{"formula": "B1 ScN", "case": "-1.5% (110) biaxial strain", "xc": "DFT (PBEsol)", "DOS within ~0.2 eV of EF [states/eV per atom]": 0.033, "ΔE vs. the undeformed cell [meV atom⁻¹]": 7.929, "average in-plane stress (tensile positive) [GPa]": -7.756}